amorphous In-Ga-Zn oxide (In:Ga:Zn = 10:1:1), O atom (bonded to 3 In; 3.29 Å from the defect) at an O vacancy (charge 0; the missing O was bonded to 4 In; nearest metals In at 1.7 Å, In at 2.0 Å, In at 2.5 Å, In at 2.9 Å and Zn at 3.7 Å) | r2SCAN meta-GGA (remark: such values missed their lab check; a learned potential made the glass; the sign means little, as η is near 1) | nuclear quadrupole coupling constant C_Q of ¹⁷O 2.66 MHz | quadrupolar asymmetry parameter ηQ 0.96
non-crystalline Ga2O3, O atom (bonded to 3 Ga; 2.46 Å from the defect) at interstitial H (charge -1; as H on metal; nearest metals Ga at 1.5 Å, Ga at 2.4 Å, Ga at 3.1 Å, Ga at 3.2 Å and Ga at 3.3 Å) | LAK on r2SCAN geometries (remark: such values missed their lab check; a learned potential made the glass; usually not the lowest form at this charge) | nuclear quadrupole coupling constant C_Q of ¹⁷O 6.38 MHz
amorphous In-Ga-Zn oxide (In:Ga:Zn = 2:1:3), O atom (bonded to 1 In, 1 Ga and 1 Zn; 2.83 Å from the defect) at interstitial H (charge -1; as H on metal; nearest metals In at 1.8 Å, Ga at 1.9 Å, Zn at 2.5 Å, Zn at 3.2 Å and In at 3.3 Å) | LAK on r2SCAN geometries (remark: such values missed their lab check; a learned potential made the glass; usually not the lowest form at this charge; includes a lasting rearrangement of the glass) | nuclear quadrupole coupling constant C_Q of ¹⁷O 3.97 MHz
amorphous InGaO_x (In/Ga = 1/1), O atom (bonded to 2 In and 2 Ga; 3.87 Å from the defect) at an O vacancy holding one H (charge -1; as H on metal; the missing O was bonded to 3 In and 1 Ga; nearest metals Ga at 1.5 Å, In at 2.4 Å, In at 2.4 Å, In at 2.5 Å and Ga at 3.6 Å) | LAK on r2SCAN geometries (remark: such values missed their lab check; a learned potential made the glass; it may ionize in a larger cell; metals trap two of the electrons, and in HSE06 such forms are almost never as stable as charge +1) | nuclear quadrupole coupling constant C_Q of ¹⁷O 3.94 MHz